First-principles data

At the HSE06 level, the germanium–fluorine complex (Ge$_\text{Zr}$–F$_\text{i}$) in monoclinic zirconium oxide (charge 0, spin 1/2, about C1 symmetry, nucleus: O with 1 O at 2.07 Å and 3 Zr at 2.21 to 2.25 Å, part of the defect and with the most spin) (remark: a lower, rearranged state exists) shows a Fermi contact hyperfine coupling a$_{iso}$ of ¹⁷O of -56.0 MHz, a ¹⁷O dipolar hyperfine coupling T (A∥ = a$_{iso}$ + 2T) of -98.3 MHz, an electric quadrupole interaction constant eQV_zz/h of O-17 of -9.18 MHz, a quadrupolar asymmetry parameter η$_Q$ of 0.14, a spin-up minus spin-down electron count in the atom's Voronoi cell of 0.617 electrons and a PAW-sphere s spin population of the atom of 0.011 electrons.
At the HSE06 level, Al on Hf's site next to Sc on Hf's site in HfO2 (space group Pca21) (charge -1, spin 1/2, about C1 symmetry, nucleus: O with 1 Al at 1.91 Å, 1 Hf at 2.29 Å and 1 Sc at 2.57 Å, with the most spin) (remark: this charge is never the stable one; the electron may be partly the host's own) shows a Fermi contact hyperfine coupling a$_{iso}$ of ¹⁷O of -48.7 MHz, a ¹⁷O dipolar hyperfine coupling T (A∥ = a$_{iso}$ + 2T) of -117 MHz, an electric quadrupole interaction constant eQV_zz/h of O-17 of -12.6 MHz, a quadrupolar asymmetry parameter η$_Q$ of 0.42, a spin-up minus spin-down electron count in the atom's Voronoi cell of 0.767 electrons and a PAW-sphere s spin population of the atom of 0.012 electrons.
At the PBEsol on HSE06 geometries level, Ag on Al's site in α-Al2O3 (space group R-3c) (charge 0, spin 1, about C3 symmetry, nucleus: O with 3 Al at 1.84 to 1.99 Å and 1 Ag at 2.13 Å, 2.13 Å from the atom with the most spin, mean of 3 alike) shows a Fermi contact hyperfine coupling a$_{iso}$ of ¹⁷O of -24.3 MHz, a ¹⁷O dipolar hyperfine coupling T (A∥ = a$_{iso}$ + 2T) of -15.5 MHz, an electric quadrupole interaction constant eQV_zz/h of O-17 of 2.60 MHz and a spin-up minus spin-down electron count in the atom's Voronoi cell of 0.183 electrons.
According to PBEsol on HSE06 geometries, the fluorine–nitrogen complex (F$_\text{O}$–N$_\text{O}$) in ordered Hf$_{0.5}$Zr$_{0.5}$O$_2$ (space group Pc, monoclinic) (polar orthorhombic phase, Hf and Zr in alternate (001) planes, charge -1, spin 1/2, on the O site with 1 Hf and 2 Zr at a mean 2.11 Å and the O site with 2 Hf and 2 Zr at a mean 2.19 Å, about C1 symmetry, nucleus: O with 2 Hf at 2.13 to 2.18 Å and 2 Zr at 2.14 to 2.18 Å, 2.18 Å from the atom with the most spin) has a Fermi contact hyperfine coupling a$_{iso}$ of ¹⁷O of 0.07 MHz, a ¹⁷O dipolar hyperfine coupling T (A∥ = a$_{iso}$ + 2T) of -5.72 MHz, an electric quadrupole interaction constant eQV_zz/h of O-17 of -0.77 MHz and a spin-up minus spin-down electron count in the atom's Voronoi cell of 0.074 electrons.